Calculated properties

According to DFT (PBEsol), diffusion of O_i along the (101) twin interface in TiSi2 (Strukturbericht C54) (with a the shortest axis and c the longest) (remark: not checked against measurements) has a defect segregation energy with respect to bulk TiSi2 (negative = bound) of -0.39 eV.

According to HSE06 hybrid DFT, an O vacancy with added 2 H near the interface of HfO2/SiO2 on Si(001) (0.1 Å into the amorphous SiO2 from interface 1, the upper (001) face of Si against SiO2) (remark: one site in one model; the passivant doesn't stay bonded at the defect) has a net spin moment of the cell at charge +2 of 0.00 μ_B.

According to r2SCAN meta-GGA, Sn migration by the vacancy mechanism in MoC (P-6m2) (on Mo's site, paired with a vacancy of Mo) has a QB(Sn, TS) from Bader charge analysis of 1.47 e, a m_Sn at the TS of 0 μ_B, a V_rel (saddle point) of 5.4 Å³, a closest Sn-C contact in the saddle-point configuration of 2.27 Å and a closest Sn-Mo contact in the saddle-point configuration of 2.82 Å.

At the LAK on r2SCAN geometries level, an O atom (bonded to 3 Ga at 1.84 to 1.88 Å) in amorphous indium-gallium oxide (1:2 In:Ga) (defect-free, quenched sample 4) (remark: such values missed their lab check; a learned potential made the glass) shows a ¹⁷O quadrupolar coupling constant C_Q of 5.37 MHz.

According to r2SCAN molecular dynamics, the As primary knock-on atom (PKA) in aluminum arsenide (AlAs) (F-43m) (bonded to 4 Al, 144-atom cell at 0 K, kicked about 3° off [111], 68° from pointing at a bonded neighbour, on a line that passes 2.1 Å from the Al atom 4.2 Å ahead) has a peak displacement of the struck atom (15.7 eV recoil) of 5.47 Å and a peak displacement of the struck atom (17.2 eV recoil) of 7.43 Å.

At the r2SCAN ΔSCF level, an In atom (neighbours O at 2.08, 2.16, 2.20 and 2.29 Å; H at 1.73 Å; nearest metal In at 3.26 Å; 1.73 Å from the defect) at two interstitial H from a split H2 (charge 0; as one H on metal and a hydroxyl; the metals nearest to either H are In at 1.7 Å, Ga at 2.5 Å, In at 2.7 Å, In at 2.8 Å and In at 3.0 Å) in amorphous indium-gallium oxide (2:1 In:Ga) (remark: not checked against measurements; a learned potential made the glass) shows an In 3d BE shift vs. mean In BE of the defect-free film of -0.10 eV.

According to DFT (PBEsol), the band of the C-C stretch of CH2 bonded to C and Si (mixed with the C-C stretch of CH3 bonded to C; one mode per cell) at the reacting site after the step O-H* + Si(nPr)(OMe)3 → O-Si(nPr)(OMe)2* + MeOH on α-cristobalite SiO2(101) with 4.9 single silanols per nm² (1.6 nm² cell) (remark: such values missed their lab check in r2SCAN+rVV10; the product may have lower forms) has a vibrational frequency in the harmonic approximation of 881 cm-1.

According to ωB97M-V/C-PCM//B3LYP-D4, Si-H bond oxidation by ClO⁻ in water (Si cluster model Si(SiH3)2F-H) (3 further explicit waters, etchant at 1 mol/L, multistep oxidation) (remark: this method missed its lab check; only the oxidant's O transfer was searched, and its Cl transfer may be much faster) has an activation free energy at 25 °C (largest rise from the reactants or any earlier minimum) of 57.4 kJ/mol and a log10(k_Eyring/s⁻¹) per bond at 25 °C with 1 mol/L etchant of 2.7.

According to PBE0-D3(BJ)//ωB97X-D3(BJ), the gas-phase dissociative electron attachment e⁻ + MnCp(CO)(SMe2) → Mn(CO)(SMe2) + Cp⁻ (remark: not checked against measurements) has a 0 K thermochemical limit for the reaction of 1.80 eV.

At the r2SCAN meta-GGA level, Zr_Al point defect close to the interface of amorphous ZrO2 on amorphous Al2O3 (0.8 Å into the amorphous Al2O3 from interface 1, at a site bonded to 5 O) (remark: one site in one model; includes a wider rearrangement of the stack; not converged with the cell's size; the same calculation in HSE06 missed its lab check) shows an effective electron correlation energy, U_eff, of the defect in charge state 0 of 0.06 eV.

At the harmonic transition-state theory on optB88-vdW//rev-vdW-DF2 level, the reaction BH2N(C(CH3)(NCH3))(CH3)* → BHN(C(CH3)(NCH3))(CH3)* + H* on Ni(111) (remark: the same calculation in rev-vdW-DF2 missed its lab check on barriers; a lower, chelated state may have been missed) shows a log10 of the forward rate coefficient in s⁻¹ at 200 °C of 11.9, a log10 of the forward rate coefficient in s⁻¹ at 300 °C of 12.2 and a log10 of the forward rate coefficient in s⁻¹ at 400 °C of 12.5.

At the r2SCAN+rVV10 level, polar orthorhombic (Pca21) HfO2 with Si on 3.12% of the cation sites and Sn on 3.12% of the cation sites (stress-free, one quasi-random Hf30SiSnO64 cell, lowest unconstrained path found for polarization reversal in 32 formula units) (remark: not checked against measurements) shows an energy barrier for polarization reversal of 35.4 meV per formula unit.

At the DFT (PBEsol) level, a single Ge adatom on bare GaN(10-10) (remark: the same calculation in r2SCAN+rVV10 missed its lab check on barriers; the adatom is metastable, as it's lower once it enters or rearranges the surface) shows a hopping barrier along the easiest diffusion direction of 0.482 eV and an adatom migration barrier for hopping in the second most favorable direction of 1.544 eV.

At the PBEsol on HSE06 geometries level, a Mg_{Al}-Mg_{Al} pair in alpha-alumina (charge 0, spin 1, about Ci symmetry, nucleus: Al with 6 O at 1.83 to 2.01 Å, 1.84 Å from the atom with the most spin, mean of 2 alike) (remark: the isotropic part lacks core polarization) shows a ²⁷Al Fermi contact coupling A_iso of -9.04 MHz and a b(²⁷Al) = (A∥ − A_iso)/2 of 0.31 MHz.

According to HSE06 on r2SCAN geometries, an O atom (neighbours Zn at 1.96 Å (which has 4 O), Ga at 2.04 Å (5 O), In at 2.11 Å (6 O), Zn at 2.24 Å (5 O); 3.94 Å from the defect) at an O vacancy holding two H (charge 0; as two H on metals; the missing O was bonded to 2 In and 1 Zn; nearest metals Zn at 2.0 Å, In at 2.1 Å, Zn at 2.9 Å, In at 3.1 Å and Zn at 3.4 Å) in amorphous 2:1:2 indium-gallium-zinc oxide (remark: such values missed their lab check; a learned potential made the glass; includes a lasting rearrangement of the glass) has a ¹⁷O quadrupolar coupling constant C_Q of 3.25 MHz and an asymmetry parameter of the nuclear quadrupole interaction of 0.67.

According to TASK, an O vacancy in the interfacial region of orthorhombic HfO2(100) on amorphous SiO2 (3.0 Å into the orthorhombic HfO2 from interface 1, at a site bonded to 4 Hf) (remark: one site in one model; shallow levels aren't counted) has a favored charge state at EF = EV of orthorhombic HfO2 of 2 e and a stable charge q for EF at the CBM of orthorhombic HfO2 of -2 e.

According to LAK on r2SCAN geometries, 3C-SiC (F-43m) with Se on 6.25% of the C sites (3.0×10²¹ cm⁻³) (periodic array of neutral dopants, at the undoped r2SCAN lattice, no spin-orbit coupling) (remark: not checked against measurements) has a v_doped/v_undoped (band velocity at the Fermi surface, supercell folding corrected) of 1.04, a spectral weight of the band crossing EF after unfolding of 71 %, a projection of the band onto Se atoms at the Fermi surface of 5.3 % and a replaced-atom character of the undoped band at the Fermi surface of 1.3 %.

At the HSE06 hybrid DFT level, N on Ge's site next to Sn on Ge's site in diamond-cubic Ge (Fd-3m) (at the measured lattice, charge 0, C3v symmetry) shows an average N–Ge bond length (3 bonds of the defect N, 64-site supercell, single k-point) of 2.102 Å.

At the r2SCAN+rVV10 level, the reaction O-H* + AlEt3 → O-AlEt2* + C2H6 (first ligand exchange) on hydroxylated m-HfO2(001) slab carrying 7.6 bridging OH groups per square nanometre (1.06 nm² cell) shows a TS bond length of the new H-C bond of 1.37 Å, a TS bond length of the new Al-O bond of 1.81 Å, a TS bond length of the scissile O-H bond of 1.25 Å, a TS bond length of the scissile Al-C bond of 2.17 Å and a TS imaginary frequency (lower bound) of 973 cm-1.

According to HSE06 on r2SCAN+rVV10 geometries, GaN with dual cation substitution by Mg (8.33%) and Ge (8.33%) in the layered-hexagonal (h-BN-type) phase, layers held planar (stress-free, one quasi-random Ga40Mg4Ge4N48 cell) (remark: not checked against measurements) has a ΔE_VBM with respect to the wurtzite phase (aligned at anion sites) of 0.38 eV and an E_CBM − E_CBM(wurtzite), aligned at the anions of -0.01 eV.

According to r2SCAN-D4//ωB97X-D3(BJ), the vapor-phase abstraction reaction between CuCl and GeH3 that yields a free Cu atom and GeH3Cl (remark: the same calculation in ωB97M-V missed its lab check on activation energies; the saddle lies below the separated products) has an enthalpy barrier at 298 K with respect to the free reactants on the doublet potential energy surface of -65.5 kJ/mol.

At the RPBE + transition-state theory with a kT/h prefactor level, a regular Hf–O bond near the HfO2/Si(001) interface (1.7 Å into the amorphous HfO2 from interface 1, the upper (001) face of Si against HfO2, total charge 0, reaction: Hf-O + NH3 → Hf-NH2 + H-O) (remark: one path at one site in one model; the bonds that change differ from those named; not checked against measurements) shows a log10 of the ZPE-corrected forward rate constant in s⁻¹ at 125 °C of -6.8, a log10 of the ZPE-corrected forward rate constant in s⁻¹ at 400 °C of 1.5, a zero-point-corrected log10 of the reverse reaction rate in s⁻¹ at 125 °C of 7.2 and a zero-point-corrected log10 of the reverse reaction rate in s⁻¹ at 400 °C of 9.8.

At the harmonic transition-state theory on rev-vdW-DF2 level, the reaction Ru(C6H6)(chd)* → Ru(cyclo[CH2CHCHCHCHCH])(C6H6)* + H* on Al-terminated RuAl(100) precovered with 14.9 Al per nm² (1.61 nm² cell, chd: 1,3-cyclohexadiene) (remark: this method missed its lab check on clean surfaces' barriers; the barrier may be too high, as the path starts above the reactants' lowest state; the layer is metastable; the barrier may be too low, as DFT didn't follow the whole path; may be too fast, as any rise to the separated fragments isn't counted) shows a log10 of the forward rate coefficient in s⁻¹ at 200 °C of 4.2, a log10 of the forward rate coefficient in s⁻¹ at 300 °C of 5.4, a log10 of the forward rate coefficient in s⁻¹ at 400 °C of 6.4 and a reactive sticking coefficient at 300 °C (log10) of -4.8.

According to r2SCAN+rVV10, the reaction 1/2 Cl2(g) → Cl(surface) on initially bare InP(110), after adsorbing 12.2 Cl per nm² (1.47 nm² cell) (remark: this method missed its lab check on metals; a rebuilt layer, which a real surface needn't reach) has an incremental reaction energy, averaged from 10.9 per nm² up to this coverage of -1.66 eV.